Calculated properties

[r2SCAN] Y3InN (Pm-3m): Fermi-level density of states = 0.40 per eV per atom
[r2SCAN] discandium trisulfide (Pnma): m_h* along b = 0.34 m₀, hole effective mass along c = 1.4 m₀, m*_h,a = 2.8 m₀
[r²SCAN+rVV10] Mg2GeBi (R3m): d_NN(Mg–Ge) = 2.75 Å, d_NN(Ge–Bi) = 2.82 Å
[r²SCAN+U] TlPbCeBr6 (P-31c): opposite-spin valence band edge below the VBM = 0.68 eV, opposite-spin conduction band edge above the CBM = 0.84 eV